Computed values

* bare α-quartz SiO2(0001), closed by siloxane bridges, etch step (*O)4Si + HF(g) + NH3(g) → (*O)3SiF + *OH + NH3(g) (HF breaking the Si-O back bond, with NH3 as the proton's relay), in-plane cell area of 1.44 nm²: rev-vdW-DF2//r2SCAN+rVV10 (remark: r2SCAN+rVV10 missed its lab check on barriers; the products lie above the transition state; the saddle covers only part of the step) E_act (adsorbed reactants → TS) 0.11 eV, transition-state energy minus the sum of the isolated reactant energies -0.81 eV
* Si(100)-(2×1) surface with every surface dimer terminated by one F per atom, etch step (*Si)2(*SiF)Si• + IF5(g) → (*Si)2(*SiF)SiF + IF4(g) (the dangling bond taking F from IF5), cell area 1.18 nm²: r2SCAN+rVV10 (remark: this method missed its lab check on barriers; semilocal DFT tends to lower or remove radicals' barriers) E(TS) − E(adsorbed state) 0.29 eV, relative energy of the transition state, with the separated reactants as zero -0.28 eV, ETS − E_products(ads) 1.79 eV, Ea,overall (largest rise from any state to a later one, incl. desorption) 0.40 eV
* Si0.5Ge0.5(100)-2×1 capped with one F per dimer atom, etch step (*Si)2(*SiF)GeF + HF(g) → (*Si)(*SiF)GeF2 + *SiH (HF breaking the Ge-Si back bond), starting geometry around one Ge atom: Ge-F bond of 1.74 Å, Ge-Si bonds of 2.40, 2.41 and 2.46 Å, in a cell of 1.22 nm²: HSE06-D3(BJ)//r2SCAN+rVV10 (remark: r2SCAN+rVV10 missed its lab check on barriers; one random arrangement of the alloy) E(TS) − E(adsorbed state) 1.94 eV, relative energy of the transition state, with the separated reactants as zero 1.48 eV, reverse activation barrier, Ea,rev 1.24 eV
* beta-Si3N4 (0001) surface, 6.0 NH2/nm² + 6.0 NH/nm², reaction N-H* + SiMe3(NEt2) → N-SiMe3* + HNEt2 (first ligand exchange), surface supercell of 1.50 nm²: r2SCAN+rVV10 (remark: this method missed its lab check on barriers; a higher saddle may lie on the way) barrier height referenced to the adsorbed state 1.80 eV, ΔE‡ measured from the infinitely separated reactants 1.17 eV